formula, space group, method, remark, magnetic moment [μB per atom]
CaF2FeNaO2, "P4/nmm, tetragonal", r2SCAN+U, -, 0.00
FO4Sn2V, "P-1, triclinic", r2SCAN+rVV10, -, 0.00
palladium hafnium oxide PdHf2O5, "P21/c, monoclinic", r²SCAN, -, 0.00
CoLiMgMn2O8Zn, "P43, tetragonal", HSE, -, 0.43
Cl2Cs2I4Sn, "C2/m, monoclinic", r²SCAN, -, 0.00
zirconium niobium manganese silicide ZrNb3Mn4Si4, "P-62m, hexagonal", DFT-LDA, the magnetic order is undecided, 0.00
O9P2VZn2, "I4cm, tetragonal", r2SCAN+U, -, 0.00
hafnium nitride HfN2, "Pa-3, cubic", r²SCAN, -, 0.00
scandium aluminum boride ScAl2B6, "P6/mmm, hexagonal", r²SCAN, -, 0.00
CuGe3MgN5, "Cc, monoclinic", r²SCAN, -, 0.00
BiCuVO6, P1, r2SCAN+rVV10, -, 0.02
C2O14Si5, "P-4n2, tetragonal", PBE0, -, 0.00
CoGaSb2, Pm, r2SCAN+rVV10, the magnetic order is undecided, 0.00
zirconium tantalum ruthenium boride Zr3TaRu4B8, "Pm, monoclinic", r²SCAN, -, 0.00
ScAl2N3, Pnma, r²SCAN, -, 0.00
nickel vanadium oxide Ni2V2O7, "P21/c, monoclinic", r2SCAN+U, the magnetic order is undecided, 0.00